Computed values

IrAl (Pm-3m), freestanding nanowire (growth direction [111], diameter 1.56 nm), 74-atom Al37Ir37 repeat unit, axial transport at 300 K by r2SCAN meta-GGA (remark: not checked against measurements; the k-mesh may miscount a channel) → ballistic conductance at E − EF = -0.2 eV 7.85 G₀, ballistic conductance at E − EF = -0.1 eV 10.5 G₀, ballistic conductance at E − EF = +0.1 eV 8.55 G₀, ballistic conductance at E − EF = +0.2 eV 7.90 G₀
Al (Fm-3m), freestanding nanowire (growth direction [111], diameter 0.95 nm), 31 atoms per unit cell, T = 300 K, transport along the wire axis by RPBE on rescaled r2SCAN geometries (remark: not checked against measurements) → Sharvin conductance 8.68 G₀, G_ballistic/A 0.911 ×10¹⁵ S/m², ballistic conductance per area normalized to the bulk value 0.624, bulk-normalized conductivity (CRTA, same τ as bulk) 0.398
NbAs (I41md), free-standing 1.29 nm diameter [110] nanowire, 36 atoms per repeat, as Nb18As18, 300 K, current along the wire by r2SCAN meta-GGA (remark: not checked against measurements; partly reconstructed from the ideal cut; the k-mesh may miscount a channel) → ballistic conductance at E − EF = -0.2 eV 5.76 G₀, ballistic conductance at E − EF = -0.1 eV 5.88 G₀, ballistic conductance at E − EF = +0.1 eV 4.24 G₀, ballistic conductance at E − EF = +0.2 eV 4.07 G₀
WSi2 (I4/mmm), free-standing 1.65 nm diameter [100] nanowire, 51 atoms per repeat, as W17Si34, 300 K, current along the wire by PBEsol + non-self-consistent spin-orbit coupling on rescaled r2SCAN geometries (remark: not checked against measurements; functionals differ widely on its moments; the k-mesh may miscount a channel) → Sharvin conductance 8.45 G₀, G_ballistic/A 0.308 ×10¹⁵ S/m², ballistic conductance per area normalized to the bulk value 2.35, bulk-normalized conductivity (CRTA, same τ as bulk) 0.628
Ta (Im-3m), freestanding nanowire (growth direction [111], diameter 0.57 nm), 4 atoms per unit cell, T = 300 K, transport along the wire axis by r2SCAN meta-GGA (remark: not checked against measurements; partly reconstructed from the ideal cut; magnetic here, unlike the bulk, perhaps spuriously) → ballistic conductance at E − EF = -0.2 eV 4.53 G₀, ballistic conductance at E − EF = -0.1 eV 4.47 G₀, ballistic conductance at E − EF = +0.1 eV 4.94 G₀, ballistic conductance at E − EF = +0.2 eV 4.89 G₀
Nb (Im-3m), freestanding nanowire (growth direction [111], diameter 0.49 nm), 3 atoms per unit cell, T = 300 K, transport along the wire axis by r2SCAN meta-GGA (remark: not checked against measurements; magnetic here, unlike the bulk, perhaps spuriously; functionals differ widely on its moments; another spin state competes) → ballistic conductance at E − EF = -0.2 eV 2.89 G₀, ballistic conductance at E − EF = -0.1 eV 2.25 G₀, ballistic conductance at E − EF = +0.1 eV 4.03 G₀, ballistic conductance at E − EF = +0.2 eV 3.57 G₀
RhSi (Pnma), free-standing 1.06 nm diameter [010] nanowire, 20 atoms per repeat, as Rh10Si10, 300 K, current along the wire by PBEsol + non-self-consistent spin-orbit coupling on rescaled r2SCAN geometries (remark: not checked against measurements; partly reconstructed from the ideal cut) → Sharvin conductance 5.32 G₀, G_ballistic/A 0.470 ×10¹⁵ S/m², ballistic conductance per area normalized to the bulk value 1.25, bulk-normalized conductivity (CRTA, same τ as bulk) 0.681
W (Im-3m), freestanding nanowire (growth direction [100], diameter 1.7 nm), 45 atoms per unit cell, T = 300 K, transport along the wire axis by r2SCAN meta-GGA (remark: not checked against measurements; the k-mesh may miscount a channel) → Sharvin conductance 25.4 G₀, G_ballistic/A 0.868 ×10¹⁵ S/m², ballistic conductance per area normalized to the bulk value 0.992, bulk-normalized conductivity (CRTA, same τ as bulk) 0.539
RuAl (Pm-3m), freestanding nanowire (growth direction [100], diameter 0.95 nm), 16-atom Al8Ru8 repeat unit, axial transport at 300 K by r2SCAN meta-GGA (remark: not checked against measurements; magnetic here, unlike the bulk, perhaps spuriously; functionals differ widely on its moments) → ballistic conductance at E − EF = -0.2 eV 13.3 G₀, ballistic conductance at E − EF = -0.1 eV 12.2 G₀, ballistic conductance at E − EF = +0.1 eV 11.3 G₀, ballistic conductance at E − EF = +0.2 eV 11.3 G₀
Al3Sc (Pm-3m), free-standing 0.46 nm diameter [100] nanowire, 4 atoms per repeat, as Al3Sc, 300 K, current along the wire by PBEsol on rescaled r2SCAN geometries (remark: not checked against measurements) → ballistic conductance at E − EF = -0.2 eV 2.83 G₀, ballistic conductance at E − EF = -0.1 eV 2.42 G₀, ballistic conductance at E − EF = +0.1 eV 1.89 G₀, ballistic conductance at E − EF = +0.2 eV 1.55 G₀
TaP (I41md), freestanding nanowire (growth direction [100], diameter 0.78 nm), 10-atom Ta5P5 repeat unit, axial transport at 300 K by RPBE on rescaled r2SCAN geometries (remark: not checked against measurements; very sensitive to the Fermi level) → ballistic conductance at E − EF = -0.2 eV 4.70 G₀, ballistic conductance at E − EF = -0.1 eV 2.55 G₀, ballistic conductance at E − EF = +0.1 eV 3.90 G₀, ballistic conductance at E − EF = +0.2 eV 3.99 G₀
Rh (Fm-3m), free-standing 0.8 nm diameter [111] nanowire, 24 atoms per repeat, 300 K, current along the wire by PBEsol on rescaled r2SCAN geometries (remark: not checked against measurements) → Sharvin conductance 5.09 G₀, G_ballistic/A 0.796 ×10¹⁵ S/m², ballistic conductance per area normalized to the bulk value 0.358, bulk-normalized conductivity (CRTA, same τ as bulk) 0.0991, G↑/(G↑ + G↓) in the ballistic limit (↑ = majority spin) 61 %
Ag (Fm-3m), freestanding nanowire (growth direction [111], diameter 1.31 nm), 55 atoms per unit cell, T = 300 K, transport along the wire axis by r2SCAN meta-GGA (remark: not checked against measurements; the k-mesh may miscount a channel) → Sharvin conductance 8.33 G₀, G_ballistic/A 0.482 ×10¹⁵ S/m², ballistic conductance per area normalized to the bulk value 0.558, bulk-normalized conductivity (CRTA, same τ as bulk) 0.302
Mo (Im-3m), freestanding nanowire (growth direction [111], diameter 0.94 nm), 12 atoms per unit cell, T = 300 K, transport along the wire axis by PBEsol + non-self-consistent spin-orbit coupling on rescaled r2SCAN geometries (remark: not checked against measurements; functionals differ widely on its moments; the k-mesh may miscount a channel) → Sharvin conductance 10.7 G₀, G_ballistic/A 1.22 ×10¹⁵ S/m², ballistic conductance per area normalized to the bulk value 0.951, bulk-normalized conductivity (CRTA, same τ as bulk) 0.541
MoSi2 (I4/mmm), free-standing 0.56 nm diameter [100] nanowire, 6 atoms per repeat, as Mo2Si4, 300 K, current along the wire by PBEsol + non-self-consistent spin-orbit coupling on rescaled r2SCAN geometries (remark: not checked against measurements; partly reconstructed from the ideal cut; very sensitive to the Fermi level) → ballistic conductance at E − EF = -0.2 eV 3.41 G₀, ballistic conductance at E − EF = -0.1 eV 2.07 G₀, ballistic conductance at E − EF = +0.1 eV 2.01 G₀, ballistic conductance at E − EF = +0.2 eV 3.89 G₀
NiAl (Pm-3m), free-standing 1.46 nm diameter [110] nanowire, 58 atoms per repeat, as Al29Ni29, 300 K, current along the wire by RPBE on rescaled r2SCAN geometries (remark: not checked against measurements; a slightly lower magnetic state may exist) → ballistic conductance at E − EF = -0.2 eV 13.6 G₀, ballistic conductance at E − EF = -0.1 eV 13.7 G₀, ballistic conductance at E − EF = +0.1 eV 16.4 G₀, ballistic conductance at E − EF = +0.2 eV 16.3 G₀
TaN (P-6m2), freestanding nanowire (growth direction [2-1-10], diameter 1.14 nm), 28-atom Ta14N14 repeat unit, axial transport at 300 K by PBEsol on rescaled r2SCAN geometries (remark: not checked against measurements) → ballistic conductance at E − EF = -0.2 eV 7.24 G₀, ballistic conductance at E − EF = -0.1 eV 6.70 G₀, ballistic conductance at E − EF = +0.1 eV 6.15 G₀, ballistic conductance at E − EF = +0.2 eV 6.83 G₀
Os (P63/mmc), freestanding nanowire (growth direction [10-10], diameter 0.87 nm), 20 atoms per unit cell, T = 300 K, transport along the wire axis by r2SCAN meta-GGA (remark: not checked against measurements; magnetic here, unlike the bulk, perhaps spuriously; functionals differ widely on its moments) → ballistic conductance at E − EF = -0.2 eV 5.11 G₀, ballistic conductance at E − EF = -0.1 eV 4.93 G₀, ballistic conductance at E − EF = +0.1 eV 4.55 G₀, ballistic conductance at E − EF = +0.2 eV 5.15 G₀
Ru (P63/mmc), freestanding nanowire (growth direction [10-10], diameter 0.61 nm), 10 atoms per unit cell, T = 300 K, transport along the wire axis by r2SCAN meta-GGA (remark: not checked against measurements; magnetic here, unlike the bulk, perhaps spuriously; functionals differ widely on its moments) → ballistic conductance at E − EF = -0.2 eV 4.44 G₀, ballistic conductance at E − EF = -0.1 eV 4.09 G₀, ballistic conductance at E − EF = +0.1 eV 3.45 G₀, ballistic conductance at E − EF = +0.2 eV 3.70 G₀